Calculated properties

PBEsol+D3(BJ) run on anatase-type tin(IV) oxide (remark: doubtful: it includes the strain energy of another functional's geometry) finished: total-energy difference E − E_Cc = -444.7 meV per atom